Calculated properties

| crystal | case | functional | remark | core-level Al 2p3/2 binding energy (from the vacuum level of the adsorbate-free surface, calibrated to one measured line) [eV] |
|---|---|---|---|---|
| non-crystalline Al₂O₃ carrying 7.2 OH per nm² of surface | surface Al atom (bonded to 4 O, and to O of the adsorbate; 1.8 Å below the adsorbate-free surface's top heavy atom) beside intact adsorbed Hf(OiPr)4, θ = 0.45 nm⁻² | HSE06 ΔSCF on r2SCAN+rVV10 geometries | its lab check passed, but had no case like this; one small patch, and a learned potential made the glass; the surface is metastable, as it has a lower form; its calibration, in a metal, may not carry over | 79.47 |